MACE-MPA-0 (machine-learned potential) gives Cd2 Se1 Te1 [No. 156] a volume per atom of 33.5 Å^3/atom.